| compound | symmetry | case | theory | remark | result |
|---|---|---|---|---|---|
| LuPdGe | Imm2 | r2SCAN-relaxed structure, a < c < b | LAK + Boltzmann transport with a constant mean free path | the same calculation in r2SCAN missed its lab check; so anisotropic that a polycrystal's value can lie far from the mean | ordinary low-field Hall coefficient RH for B ∥ a at 295 K (negative for electrons) 1.89 ×10⁻¹⁰ m³/C; ordinary Hall coefficient for B ∥ b and ωcτ ≪ 1 at 295 K (RH < 0 for electrons) 6.00 ×10⁻¹⁰ m³/C; 295 K low-field ordinary Hall coefficient (B along c, electrons negative, holes positive) 4.98 ×10⁻¹⁰ m³/C; ordinary RH at 295 K (low-field limit, directional average, negative if electron-like) 4.29 ×10⁻¹⁰ m³/C |
| α-Al2O3 | R-3c | C on O's site, net spin 1 μB at charge +3 and 0 μB at charge +2 | r2SCAN + one-dimensional multiphonon theory with HSE06 coupling | it has rearranged away from the named sites; the repulsion is overstated; such values missed their lab check badly, and real capture can be far faster | direct multiphonon hole capture cross-section at room temperature, charge state +2 3.9e-21 cm² |
| polar orthorhombic hafnium(IV) oxide | Pca2₁ | lanthanum replacing hafnium, total spin moment of 3 μB in the +2 charge state and 2 μB in the +1 charge state | DD-r2SCAN | the same atoms are lower as another defect; the spin is unsure; from an extrapolated curve; such values missed their lab check | lattice relaxation energy in charge state +2, starting from the relaxed structure of charge state +1 1.15 eV; Huang–Rhys S of the final charge state +2 after a vertical transition at the geometry of charge state +1 34 |
| reaction dmap* → CH3N(CH3)CH2C(CH3)O* + H* on Al/Ni-terminated NiAl(110) precovered with 6.4 O per nm² | - | 0.94 nm² cell, dmap: 1-dimethylamino-2-propoxide | optB88-vdW//rev-vdW-DF2 | the same calculation in rev-vdW-DF2 missed its lab check on clean surfaces' barriers; the barrier may be too high, as the path starts above the reactants' lowest state; the surface itself rearranges; the search may have missed a lower arrangement of the layer | forward barrier Ea,fwd, referenced to the adsorbed reactant 1.44 eV; transition-state destabilization relative to the clean surface, both energies referenced to the gas (positive = less stable) -0.55 eV |
| GaP (gallium monophosphide) | P6₃mc | mode I cleavage on (10-10), hexagonal wurtzite, split between atomic layers originally 2.22 Å apart, Ga and P in both surface layers | DFT-r2SCAN | - | traction at a rigid opening displacement of 1.05 Å 13.9 GPa; traction at a rigid opening displacement of 1.4 Å 8.91 GPa; traction at a rigid opening displacement of 1.9 Å 3.98 GPa; traction at a rigid opening displacement of 2.6 Å 1.27 GPa; traction at a rigid opening displacement of 3.6 Å 0.27 GPa |
| amorphous indium gallium zinc oxide with an atomic ratio of In:Ga:Zn = 2:1:3 | - | H atom (of a hydroxyl; nearest O at 0.981 and 2.13 Å; its O has Zn at 2.06 Å (which has 4 O), In at 2.28 Å (5 O), In at 2.38 Å (5 O)) at interstitial H (charge +1; as a hydroxyl; nearest metals Zn at 2.4 Å, In at 2.7 Å, In at 2.7 Å, Zn at 2.9 Å and Zn at 3.0 Å) | HSE06 on r2SCAN geometries | such values missed their lab check, which had only other elements; a learned potential made the glass | ²H quadrupole coupling constant C_Q 0.253 MHz; EFG asymmetry parameter η 0.04 |
| GeS₂ glass | - | reaction Ge-S + HCl → Ge-Cl + H-S of one molecule with one Ge-S bond, for cleavage of one 2.34 Å bond selected for a low transition-state energy, where the attacked Ge has 2 S neighbors and the departing S has 2 Ge neighbors, with an Ge–S–Ge angle of 83° | transition-state theory on r2SCAN+rVV10 | not checked against measurements; a learned potential made the glass; no tunnelling or back reaction | log10(A/s⁻¹) at 25 °C (ZPE term included in A) 13.6; log10 rate coefficient (s⁻¹, molecule already at the bond, 400 °C) 11.6; lg r at 400 °C (reaction frequency r per bond in s⁻¹, gas uptake equilibrated at 1 bar) 4.9; log10(A/s⁻¹) at 400 °C (ZPE term included in A) 13.0; log10 rate coefficient (s⁻¹, molecule already at the bond, 900 °C) 12.0; lg r at 900 °C (reaction frequency r per bond in s⁻¹, gas uptake equilibrated at 1 bar) 5.4 |
| amorphous Ga-Zn mixed oxide with a molar Ga-to-Zn ratio of 1:1 | - | O atom (bonded to 1 Ga and 3 Zn; 3.00 Å from the defect) at interstitial H (charge +1; as a hydroxyl; nearest metals Ga at 2.4 Å, Zn at 2.4 Å, Ga at 2.7 Å, Ga at 2.7 Å and Zn at 2.9 Å) | DFT-r2SCAN | not checked against measurements; a learned potential made the glass; includes a lasting rearrangement of the glass; without the cell's charged background, about 0.2 eV higher per unit of positive charge; with the core hole its sign may differ | initial-state contribution to the O 1s binding energy shift from the average over O atoms in the defect-free film 0.33 eV; initial-state contribution to the O 1s binding energy shift, referenced to the same atom with no defect present -0.09 eV |
| reaction MoI4(g) + NH3(g) → MoN(s) + 3/2 H2(g) + 2 I2(g) | - | - | r2SCAN+rVV10//rev-vdW-DF2 | this method missed its lab check, putting depositions too far uphill | ΔE_rxn (electronic) 1.37 eV; reaction free energy at 200 °C with each gas at 1 bar 0.45 eV; reaction free energy at 300 °C with each gas at 1 bar 0.33 eV; reaction free energy at 400 °C with each gas at 1 bar 0.21 eV |
| Si dangling bond (backed by two O and one Si) with Sb in place of the Si near the interface of SiO2 on Si0.75Ge0.25(110) strained to Si | - | in the amorphous SiO₂, 1.4 Å away from interface 1 | HISS | one site in one model; not checked against measurements | passivation reaction energy (negative if exothermic) exchanging atoms with rhombohedral Sb and Si (Fermi level at mid-gap of Si0.75Ge0.25) 1.26 eV |
| GeH(GeH₃)(OH)-GeH₃ as a germanium cluster model, Ge-Ge bond oxidized by H₂O₂(aq) with NH₃(aq) | - | cluster + 3 explicit waters, 1 mol dm⁻³ etchant as a preassociated complex, competing non-lowest path, multistep oxidation | LC-ωPBE-D3(BJ)/SMD//B3LYP-D4 | this method missed its lab check; ωB97M-V's barriers for Ge and SiGe are far above those from measured etch rates | ΔG‡ at 25 °C (maximum rise in G from the reactants or any prior minimum) 141.9 kJ/mol |
| isolated Ti atom on a single MoSe₂ layer | - | - | HSE06//r2SCAN+rVV10 | the same calculation in r2SCAN+rVV10 missed its lab check on barriers | lowest hopping diffusion barrier 0.432 eV |
| AlN (aluminium nitride) | - | nitrogen self-interstitial, total spin moment of 1 μB in the +2 charge state and 2 μB in the +1 charge state | DD-r2SCAN | such barriers missed their lab check, and real ones can be far lower | classical barrier for hole capture at charge state +1 (configuration-coordinate diagram) 0.02 eV; Marcus-theory energy barrier to hole capture, initial charge +1 0.06 eV |
| one Sc atom on free-standing monolayer 1H-WSe2 with two neighbouring empty Se columns | - | where it lands, in a periodic sheet of 77 atoms | r2SCAN+rVV10 | - | energy of the highest occupied state referenced to the atom-side vacuum level -4.57 eV; lowest unoccupied eigenvalue aligned to the electrostatic vacuum potential on the atom's side -4.05 eV |
| β-Si3N4(0001) with 6.0 F and 6.0 NH per nm² | - | ligand transfer F* + SOCl2 → Cl* + SOFCl, which hands Cl to a top Si atom (originally bonded to 3 N and 1 F), 1.50 nm² cell | RPBE//r2SCAN+rVV10 | not checked against measurements | E_ads of the reactant prior to reaction (more negative = stronger binding) 0.23 eV; reaction energy ΔE = E(separated products) − E(separated reactants) 0.71 eV; E(adsorbed products) − E(separated reactants) 0.99 eV; product desorption energy -0.28 eV |
| ZnO | P63mc | wurtzite structure, in uniaxial strain normal to (11-20), lateral lattice held | DFT-r2SCAN | - | σ_true at 1.2% tensile strain 2.51 GPa; σ_true at 3% tensile strain 6.08 GPa; σ_true at 6% tensile strain 11.7 GPa; σ_true at 9% tensile strain 16.6 GPa; σ_true at 12% tensile strain 20.9 GPa; σ_true at 15% tensile strain 24.1 GPa |